| Crystal | Case | Theory | Remark | Core-level In 3d binding-energy shift (relative to its element's mean in the defect-free film) [eV] |
|---|---|---|---|---|
| amorphous InGaZnO4 (cooled at 3 K/ps) | In atom (with a share of the trapped electrons; neighbours O at 2.19, 2.31, 2.32 and 2.33 Å; nearest metal In at 2.95 Å; 4.58 Å from the defect) at interstitial H (charge -1; as a hydroxyl; nearest metals In at 2.5 Å, Zn at 2.6 Å, In at 2.6 Å, Ga at 2.8 Å and Zn at 2.8 Å) | HSE06 ΔSCF on r2SCAN geometries | not checked against measurements; a learned potential made the glass; it may ionize in a larger cell; metals trap two of the electrons, and in HSE06 such forms are almost never as stable as charge +1; without the cell's charged background, about 0.2 eV higher per unit of positive charge | -0.37 |